Simulation summary

r2SCAN+rVV10 shifted to the HSE06 gap gives MgCaCs$_{2}$As$_{2}$ in No. 115 a long-wavelength index of refraction of 2.50, a high-frequency dielectric constant of 6.27, a real refractive index (589 nm) of 2.88, a long-wavelength refractive-index anisotropy of 0.017, a birefringence at 589 nm of 0.084 and a direct absorption onset at α = 1 μm⁻¹ of 2.22 eV. r2SCAN+U shifted to the HSE06 gap gives Ga$_{2}$CoLa$_{3}$O$_{9}$ in No. 164 a long-wavelength index of refraction of 2.17, a high-frequency dielectric constant of 4.71, a real refractive index (589 nm) of 2.22, a long-wavelength refractive-index anisotropy of 0.004, a birefringence at 589 nm of 0.004 and an Abbe value of 31. r2SCAN+rVV10 shifted to the HSE06 gap gives C$_{14}$H$_{12}$Ag$_{2}$N$_{2}$O$_{4}$ in No. 15 a long-wavelength index of refraction of 1.84, a high-frequency dielectric constant of 3.38, a real refractive index (589 nm) of 1.89, a long-wavelength refractive-index anisotropy of 0.283, a birefringence at 589 nm of 0.319 and an Abbe value of 22. r2SCAN shifted to the HSE06 gap gives K$_{2}$SbCl$_{3}$F$_{2}$ in No. 19 a long-wavelength index of refraction of 1.72, a high-frequency dielectric constant of 2.95, a real refractive index (589 nm) of 1.76, a long-wavelength refractive-index anisotropy of 0.099, a birefringence at 589 nm of 0.114 and an Abbe value of 26.